First-principles data

Crystal	Symmetry	Functional	Result
RhPSe	P213	HSE06	calculated E<sub>g</sub> 1.9 eV
cobalt diphosphide	Pa-3	r2SCAN	maximum zone-center phonon frequency without the nonanalytic correction 440 cm^-1; lowest optical phonon frequency -63 cm^-1